Calculated properties

| Compound | Case | Method | Remark | Ruthenium 3d5/2 electron binding energy below the Fermi level after calibration against a single experimental peak [eV] | Ru 3d5/2 chemical shift referenced to the substrate's own Ru 3d5/2 line [eV] |
|---|---|---|---|---|---|
| Ru(0001) surface with a 1/4 ML p(2×2) oxygen adlayer in hcp hollow sites | surface Ru atom (bonded to O and 9 Ru, and to Si of the adsorbate; 1.2 Å below the adsorbate-free surface's top heavy atom; one of 2 alike) beside reacted Si2Cl6 (split into Cl4Si2 (on O and Ru) and 2 × Cl (on Ru)), coverage 0.99 per nm² | PBEsol ΔSCF on r²SCAN+rVV10 geometries | its lab check passed, but had no case like this; other products may be lower | 279.77 | -0.22 |